Simulation summary

With r2SCAN+rVV10, we obtain for a loss peak (mostly the O-H stretch of weakly hydrogen-bonded OH bonded to Si; the lower in wavenumber of 2 such) in the infrared difference spectrum (after less before, reacting groups only, field normal to the surface, 20 cm-1 line width) of the step O-H* + O-HfBr3* → (O)2HfBr2* + HBr (earlier: HfBr4 binds at O-H and loses Br as HBr) on amorphous SiO<sub>2</sub> with 4.1 OH/nm² (supercell cross-section 1.5 nm²) (remark: such values missed their lab check in r2SCAN+rVV10; one small patch, and a learned potential made the glass; the product may have lower forms) a harmonic vibrational wavenumber ν̃ of 3699 cm⁻¹.